| Formula | Symmetry | Method | Result |
|---|---|---|---|
| TaCoIrZn | F-43m, No. 216 | DFT-r2SCAN | states at the Fermi level per eV per atom of its element (Ta 5d) 0.42; states at the Fermi level per eV per atom of its element (Co 3d) 0.28; states at the Fermi level per eV per atom of its element (Ir 5d) 0.23; states at the Fermi level per eV per atom of its element (Zn 3d) 0.009 |
| V4AuSnC2 | P-6m2, No. 187 | DFT-r2SCAN | states at the Fermi level per eV per atom of its element (V 3d) 0.88; states at the Fermi level per eV per atom of its element (Au 5d) 0.25; states at the Fermi level per eV per atom of its element (Sn 5s) 0.084; states at the Fermi level per eV per atom of its element (Sn 5p) 0.18; states at the Fermi level per eV per atom of its element (C 2p) 0.077 |
| ScTiB4 | Immm | DFT-r2SCAN | states at the Fermi level per eV per atom of its element (Sc 3d) 0.34; states at the Fermi level per eV per atom of its element (Ti 3d) 0.61; states at the Fermi level per eV per atom of its element (B 2p) 0.073 |
| Hf6AuSn2 | P-62m, No. 189 | DFT-r2SCAN | states at the Fermi level per eV per atom of its element (Hf 5d) 0.76; states at the Fermi level per eV per atom of its element (Au 5d) 0.10; states at the Fermi level per eV per atom of its element (Sn 5s) 0.006; states at the Fermi level per eV per atom of its element (Sn 5p) 0.16 |
| Hf2BBi | P6_3/mmc, No. 194 | DFT-r2SCAN | states at the Fermi level per eV per atom of its element (Hf 5d) 0.63; states at the Fermi level per eV per atom of its element (B 2p) 0.11; states at the Fermi level per eV per atom of its element (Bi 6s) 0.016; states at the Fermi level per eV per atom of its element (Bi 6p) 0.43 |
| Mg2Pt2In | C2/c | DFT-r2SCAN | states at the Fermi level per eV per atom of its element (Pt 5d) 0.16; states at the Fermi level per eV per atom of its element (In 5s) 0.053; states at the Fermi level per eV per atom of its element (In 5p) 0.51 |
| Sc2HfCo2 | Cmmm, No. 65 | DFT-r2SCAN | states at the Fermi level per eV per atom of its element (Sc 3d) 0.61; states at the Fermi level per eV per atom of its element (Hf 5d) 0.37; states at the Fermi level per eV per atom of its element (Co 3d) 0.19 |
| Zr6CoRh5 | Immm | DFT-r2SCAN | states at the Fermi level per eV per atom of its element (Zr 4d) 0.80; states at the Fermi level per eV per atom of its element (Co 3d) 0.29; states at the Fermi level per eV per atom of its element (Rh 4d) 0.63 |
| TaSeS2 | Pnma, No. 62 | DFT-r2SCAN | states at the Fermi level per eV per atom of its element (Ta 5d) 0.28; states at the Fermi level per eV per atom of its element (Se 4p) 0.15; states at the Fermi level per eV per atom of its element (S 3p) 0.11 |
| Fe3PdAs4 | Pm, No. 6 | DFT-r2SCAN | states at the Fermi level per eV per atom of its element (Fe 3d) 0.44; states at the Fermi level per eV per atom of its element (Pd 4d) 0.17; states at the Fermi level per eV per atom of its element (As 4s) 0.038; states at the Fermi level per eV per atom of its element (As 4p) 0.16 |
| YFe | P6_3/mmc, No. 194 | r²SCAN+rVV10 | states at the Fermi level per eV per atom of its element (Y 4d) 0.59; states at the Fermi level per eV per atom of its element (Fe 3d) 0.73 |
| Ni5Cu2Zn2 | P-1, No. 2 | DFT-r2SCAN | states at the Fermi level per eV per atom of its element (Ni 3d) 1.28; states at the Fermi level per eV per atom of its element (Cu 3d) 0.19; states at the Fermi level per eV per atom of its element (Zn 3d) 0.009 |
| Y2Ir4CuP3 | P-4m2, No. 115 | DFT-r2SCAN | states at the Fermi level per eV per atom of its element (Y 4d) 0.38; states at the Fermi level per eV per atom of its element (Ir 5d) 0.29; states at the Fermi level per eV per atom of its element (Cu 3d) 0.13; states at the Fermi level per eV per atom of its element (P 3p) 0.17 |
| IrPtZn4Si2 | P-6m2 | DFT-r2SCAN | states at the Fermi level per eV per atom of its element (Ir 5d) 0.18; states at the Fermi level per eV per atom of its element (Pt 5d) 0.11; states at the Fermi level per eV per atom of its element (Zn 3d) 0.005; states at the Fermi level per eV per atom of its element (Si 3p) 0.22 |
| FeAgSn4 | I4/mcm, No. 140 | DFT-r2SCAN | states at the Fermi level per eV per atom of its element (Fe 3d) 0.56; states at the Fermi level per eV per atom of its element (Ag 4d) 0.050; states at the Fermi level per eV per atom of its element (Sn 5s) 0.051; states at the Fermi level per eV per atom of its element (Sn 5p) 0.21 |
| Sr4SbAsN | Cmcm | r²SCAN+rVV10 | states at the Fermi level per eV per atom of its element (Sr 4d) 0.14; states at the Fermi level per eV per atom of its element (Sb 5s) 0.004; states at the Fermi level per eV per atom of its element (Sb 5p) 0.82; states at the Fermi level per eV per atom of its element (As 4s) 0.003; states at the Fermi level per eV per atom of its element (As 4p) 0.90; states at the Fermi level per eV per atom of its element (N 2p) 1.01 |